Within r²SCAN, with a core hole, AlLiF4 [#14] (element: F) is found to have a range of F 1s core-level binding energies across sites of 1.29 eV.